Calculated properties

[r2SCAN] Ca1 Co1 F6 Li1 (P-31c), (10-11) facet, nonmagnetic calculation (remark: may be polar): surface energy γ = 0.78 J/m²
[r²SCAN+U] Ca1 O6 V3 (P21/c): bulk modulus K = 170 GPa
[r2SCAN] Cu3 Ti2 (I4/mmm) (remark: the magnetic order is undecided): net spin moment = 0.00 μB per atom
[r2SCAN] B1 Ti1 (Pnma), (112) facet: surface energy γ = 3.31 J/m²
[r2SCAN] Ca1 In6 Ni4 (P-6m2): formation enthalpy = -0.22 eV per atom
[r2SCAN] B2 Co1 Ta1 (Pnma): rigidity modulus = 194 GPa, Young's modulus (Y) = 482 GPa
[r2SCAN] La3 Si4 Th3 (Amm2): rigidity modulus = 37 GPa, Young's modulus (Y) = 96 GPa
[r2SCAN] Zr2MnFe3 (R-3m), (20-25) surface: surface energy γ = 2.44 J/m²
[r2SCAN] Ag2 Be1 Se4 Sn1 (I-4): rigidity modulus = 17 GPa, Young's modulus (Y) = 48 GPa
[TASK] Ba2 O7 Ta2 (Cmcm): calculated band gap = 3.99 eV
[r2SCAN] Ca2 Mn2 Ni15 (R-3m): V/N = 12.7 Å³ per atom
[a photovoltaic cell's simulation (drift-diffusion, with HSE06's gap and AMSET on r²SCAN's bands)] LaGaTe2 (P21/m): monochromatic cell efficiency η at 638 nm = 44.71 %, FF under 638 nm laser irradiation = 84 %, short-circuit current per unit incident power under 638 nm laser illumination = 493 mA/W, Voc under 638 nm laser irradiation = 1.08 V
[r2SCAN] ordered CaSe0.25S0.75 (Pm-3m): rigidity modulus = 41 GPa, Young's modulus (Y) = 100 GPa
[derived from G₀W₀@HSE06] wolframite-type MgWO4 (P2/c): Eg(G0W0) − Eg(HSE06) = 0.85 eV
[HSEsol] Ag3 F6 Sr1 (Cmmm) (remark: the magnetic order is undecided): maximum atomic magnetic moment μ_max = 0.57 μ_B, magnetic polarization J = 0.00 T, energy of the lowest non-ferromagnetic order relative to the ferromagnetic state = 0.0 meV per magnetic atom
[r²SCAN+DMFT at 600 K with a fixed double counting] FeNi7 (P4/mmm), double counting: fixed, bands: r2scan, kelvin: 600: minimum of the magnetic-ion character at the VBM and at the CBM (DMFT, 0 if gapless or if the gap is set by a wide band) = 0.00 %